Within r2SCAN+U, Ba3NiNb2O9 (space group P-3m1) (at 300 K) is found to have a phononic part of the thermal conductivity for heat flow along the crystallographic a axis of 5.4 W/m·K, a LTC along the b-axis of 5.4 W/m·K and a κ<sub>L</sub> along c of 4.8 W/m·K.
CaMg<sub>3</sub>Si<sub>4</sub>O<sub>12</sub> (space group C2, no. 5) was studied in r²SCAN (remark: without LO-TO splitting), where its maximum zone-center phonon frequency (no LO-TO splitting) equals 1056 cm⁻¹.
the rubidium chromium sulfide RbCr<sub>5</sub>S<sub>8</sub> (space group C2/m, no. 12) (at 600 K) was studied in r²SCAN, where its heat-carrier mean free path (median) equals 7.0 nm, its median group velocity v<sub>g</sub> of the heat carriers equals 2.5 km/s and its median phonon scattering time for heat-carrying modes equals 2.9 ps.
the cesium yttrium zinc telluride CsYZnTe<sub>3</sub> (space group Cmcm, no. 63) was studied in r2SCAN+rVV10 (remark: without LO-TO splitting), where its maximum zone-center phonon frequency (no LO-TO splitting) equals 198 cm⁻¹.
CsAuF6 (space group R-3) was studied in r²SCAN, where its high-frequency edge of the phonon DOS equals 654 cm⁻¹, its highest Γ-point LO phonon wavenumber equals 654 cm⁻¹, its average phonon frequency equals 263 cm⁻¹, its Debye temperature from the first moment of the phonon density of states equals 505 K, its largest gap in the phonon spectrum equals 304 cm⁻¹ and its zero-point energy correction equals 49.0 meV atom⁻¹.
the rubidium indium sulfide RbIn<sub>5</sub>S<sub>8</sub> (space group C2/m, no. 12) was studied in r²SCAN (remark: without LO-TO splitting), where its maximum zone-center phonon frequency (no LO-TO splitting) equals 351 cm⁻¹.
Within r2SCAN + spin-orbit coupling, conduction-band electrons in strontium scandium tantalum sulfide Sr<sub>2</sub>ScTaS<sub>6</sub> (space group P2<sub>1</sub>/c, no. 14) (remark: The undoped crystal's own electrons and holes change the coefficient by 10 μV/K or more up to 10¹⁸ per cm³ at 900 K, and the second set's often at heavier doping and lower temperature too. Those values hang on the gap, and on giving electrons and holes the same relaxation time. r2SCAN usually makes a gap too narrow. HSE06 gives these bands a gap of 1.62 eV) is found to have a Seebeck coefficient S at T = 600 K and doping concentration 1e+18 cm⁻³ of -656 μV K⁻¹, a Seebeck coefficient S at T = 600 K and doping concentration 1e+19 cm⁻³ of -458 μV K⁻¹, a Seebeck coefficient S at T = 600 K and doping concentration 1e+20 cm⁻³ of -265 μV K⁻¹ and a Seebeck coefficient S at T = 600 K and doping concentration 1e+21 cm⁻³ of -92 μV K⁻¹.
Within r²SCAN, the manganese vanadium sulfide Mn<sub>2</sub>VS<sub>4</sub> (space group P-1, no. 2) (at 300 K) (remark: metallic, and in good metals electrons carry most of the heat; the lattice part leaves out scattering by electrons, so may be too high) is found to have a phononic part of the thermal conductivity for heat flow along the crystallographic a axis of 6.9 W/m·K, a LTC along the b-axis of 7.1 W/m·K and a κ<sub>L</sub> along c of 7.4 W/m·K.